MgScCu2Ga2 in P-3m1 was studied in DFT-PBEsol, where its bulk modulus equals 85 GPa.

Within DFT-PBEsol, Co5Pt3Ni6 in P3m1 is found to have a bulk modulus of 241 GPa.

Within PET-MAD-S 1.6 (machine-learned potential), Ca3Zn2Cd2 in Immm is found to have a bulk modulus of 35 GPa.

Within PET-OMat-S (machine-learned potential), YTi6Sn4 in R-3m is found to have a bulk modulus of 95 GPa.

Within DFT-PBEsol, CaAg6Ga4 in P-6m2 is found to have a bulk modulus of 88 GPa.

CsRbMnI6 in F-43m was studied in DFT-r2SCAN, where its bulk modulus equals 12 GPa.

Within DFT (LDA), Pb3Sn2SeTe4 in I4/mmm is found to have a bulk modulus of 50 GPa.

Within DFT-PBEsol, TiPt2Ga in P63/mmc is found to have a bulk modulus of 203 GPa.

Rb2CaZn2Se3S in Cm was studied in DFT-HSE06, where its bulk modulus equals 26 GPa.

Within rev-vdW-DF2, Cr3TeSe8 in P-3m1 is found to have a bulk modulus of 46 GPa.

BaMg2Ga6 in Immm was studied in DFT-PBEsol, where its bulk modulus equals 49 GPa.

Within SevenNet-l3i5 (machine-learned potential), CrRh4 in I4/m is found to have a bulk modulus of 272 GPa.